r2SCAN+rVV10 predicts that tricarbonyl(trimethylenemethane)ruthenium adsorbed on amorphous Al2O3 slab terminated by 7.2 F per nm² (1.11 nm² periodic slab model) (remark: one patch of a glass that a learned potential made; the slab has a lower form) has a closest approach of the molecule's O to any surface Al atom of 2.02 Å and a net charge of the adsorbed molecule by Bader charge analysis of 0.02 e.